First-principles data

With r2SCAN+rVV10, we obtain for ilmenite-type LiAsO3 a density of 4.60 g/cm³, an energy above competing phases of -63 meV/atom and a cohesive energy of 4.40 eV/atom. Measurements on LiAsO3 (C2/c) find a density of 3.66 g/cm³ (single crystal, pycnometry).
Calculations on SmInS2 (R-3m) with HSE06 yield a density of 5.06 g/cm³ and an energy above competing phases of 77 meV/atom.
With r2SCAN, we obtain for NiB4 (R-3m) a density of 4.65 g/cm³, an energy above competing phases of 65 meV/atom, a cohesive energy of 5.92 eV/atom and a states at Fermi level of 0.16 per eV per atom.
With r2SCAN+rVV10, we obtain for triclinic MoSn30BaSe32 (P1) a density of 6.05 g/cm³, an energy above competing phases of 43 meV/atom, a cohesive energy of 3.61 eV/atom and a states at Fermi level of 0.00 per eV per atom.
Calculations on hexagonal Hf3Si21N32 (P-6) with r2SCAN yield a density of 4.33 g/cm³, an energy above competing phases of 62 meV/atom and a cohesive energy of 6.12 eV/atom.
With r2SCAN, we obtain for ZrGeO4 (I41/amd) a density of 5.35 g/cm³, an energy above competing phases of 20 meV/atom and a cohesive energy of 6.27 eV/atom.
Calculations on triclinic Sn7Pt5Ir2Ta6 (P1) with r2SCAN yield a density of 12.99 g/cm³, an energy above competing phases of -1 meV/atom and a cohesive energy of 6.20 eV/atom.
With r2SCAN+U, we obtain for bixbyite In2O3 a density of 7.04 g/cm³. When it is measured, the density is 7.18 g/cm³ (cubic, 298 K).
With r2SCANh, we obtain for cubic Al26MgAs26Te (F-43m) a density of 3.73 g/cm³ and an energy above competing phases of 27 meV/atom.
With r2SCAN, we obtain for monoclinic InHgCs3TeS3 (P21/c) a density of 4.52 g/cm³, an energy above competing phases of 28 meV/atom and a cohesive energy of 2.84 eV/atom.
Calculations on cubic Co2P (Fm-3m) with r2SCAN yield a density of 7.43 g/cm³, an energy above competing phases of -95 meV/atom, a cohesive energy of 4.73 eV/atom and a states at Fermi level of 0.44 per eV per atom. In experiments on Co2P (C23, Pnma), the density is 7.5 g/cm³.
With r2SCAN, we obtain for tetragonal Ga6MoTi (P4/mmm) a density of 7.73 g/cm³, an energy above competing phases of 35 meV/atom, a cohesive energy of 3.67 eV/atom and a states at Fermi level of 0.38 per eV per atom.